formula & symmetry & system & method & result \\
\hline
Ta$_4$Pt$_5$Pd & P4/mmm & +4.5% [100] uniaxial strain, lateral dimensions fixed & HSE06 & density of electronic states g(E) within roughly 0.2 eV on either side of the Fermi level 0.561 states/eV per atom; σ$_{uniaxial}$ (tensile > 0) 15.73 GPa \\
TiSnS$_2$Se$_2$ & Cm & - & r2SCAN+D3(BJ) & density of electronic states g(E) within roughly 0.2 eV on either side of the Fermi level 0.196 states/eV per atom \\
TiCu$_2$Ga$_5$ & I4/mmm & (001) biaxial strain, ε = +0.5% & r2SCAN & density of electronic states g(E) within roughly 0.2 eV on either side of the Fermi level 0.271 states/eV per atom; total energy per atom referenced to zero strain 0.356 meV/atom; ⟨σ$_∥$⟩ (tension positive) 0.729 GPa \\
SnTe$_3$ & P4/nmm & initial symmetry P21/m & LDA & density of electronic states g(E) within roughly 0.2 eV on either side of the Fermi level 0.460 states/eV per atom; energy relative to the P4/nmm phase 0.00 meV/atom \\